First-principles data

- WZr$_{2}$N$_{2}$ (P4/nmm, #129), spin-orbit: if heavy: the Boltzmann equation for a metal (on r2SCAN's electron-phonon coupling, with PBEsol's spin-orbit correction) phonon-limited resistivity at 300 K in r2SCAN, with any correction for spin-orbit coupling 15.24 μΩ cm, phonon-limited resistivity at 300 K along the best direction 10.57 μΩ cm, ratio of the highest to the lowest resistivity by direction 12.29, mean free path of electrons at 300 K in r2SCAN, with any correction for spin-orbit coupling 11.8 nm, Drude lifetime of the electrons at 300 K in r2SCAN, with any correction for spin-orbit coupling 11.3 fs, resistivity at 300 K of a square wire 8 nm wide in r2SCAN, with any correction for spin-orbit coupling 25.2 μΩ cm
- SnKSb (P6$_{3}$mc, #186), temperature: 600, carriers: electrons, doping: 19: r2SCAN meta-GGA ratio of the best axis's peak power factor with electrons at 600 K by AMSET to the worst axis's at that doping 2.3, peak figure of merit with electrons at 600 K for an assumed lattice 1.29, electrons' deformation potential 2.5 eV, electronic permittivity, as AMSET was given it 9.9, static permittivity, as AMSET was given it 12.2, polar phonon's effective energy 16 meV
- HgZnSnTe4 (P-421m), temperature: 600, bands: hse06, carriers: electrons, doping: 19: strained cells' stresses (r2SCAN+rVV10) longitudinal modulus, as AMSET was given it 50 GPa
- MoSm$_{6}$O$_{12}$ (R$\bar{3}$, #148): HSE06 hybrid DFT (remark: 4f levels left out) calculated band gap 3.50 eV
- AlZn$_{2}$CuSe$_{4}$ (I$\bar{4}$2m, #121), carriers: electrons: full matrix elements in PBEsol, on HSE06's bands electron mobility from full matrix elements 860 cm²/(V s)
- Ga$_{2}$NiCu$_{5}$S$_{8}$ (Imm2, #44): r2SCAN meta-GGA width of the hyperbolic range of photon energy 0.00 eV, chroma C* 8, lightness L* 45, redness a* 5, yellowness b* -7, least plasma energy over polarisations 1.68 eV
- CdRhSr$_{2}$ (P2$_{1}$/m, #11): r2SCAN meta-GGA density 5.40 g/cm³, energy above competing phases 17 meV/atom, cohesive energy 2.83 eV/atom, states at Fermi level 0.42 per eV per atom
- BeNi$_{8}$Ge$_{3}$ (Pm, #6): r2SCAN meta-GGA highest zone-centre line's slope with pressure 3.17 cm⁻¹ per GPa, highest zone-centre line's Grüneisen parameter 1.36, highest Raman-active line's slope with pressure 3.17 cm⁻¹ per GPa, least Grüneisen parameter of a zone-centre line above 50 cm⁻¹ 1.14, bulk modulus under hydrostatic pressure 195 GPa, highest vibration at Γ, without the longitudinal shift 456 cm⁻¹
- sodium cuprate(III) (C2/m, #12), temperature: 300: Boltzmann equation in the hybrid HSE06 mean lattice thermal conductivity at 300 K by the Boltzmann equation in HSE06 17.11 W/(m K), lattice thermal conductivity in its worst direction at 300 K by the Boltzmann equation in HSE06 3.79 W/(m K), ratio of the best direction's lattice thermal conductivity to the worst's at 300 K by the Boltzmann equation in HSE06 10.37, mean width of the phonons, as a share of their frequency, at 300 K by the Boltzmann equation in HSE06 2.15 %, share of the lattice thermal conductivity that is tunnelling between modes at 300 K by the Boltzmann equation in HSE06 1.57 %
- ordered Sn$_{0.5}$Ge$_{0.5}$ (P6$_{3}$mc, #186): HSE06 hybrid DFT net magnetic moment 0.00 μB per atom
- ordered Hf$_{2}$In$_{0.5}$Ga$_{0.5}$C (Pmma, #51): r2SCAN meta-GGA formation energy -0.82 eV per atom
- InSb$_{2}$ (P$\bar{3}$m1, #164), (01$\bar{1}$1)-oriented surface: r2SCAN meta-GGA surface energy 0.24 J/m²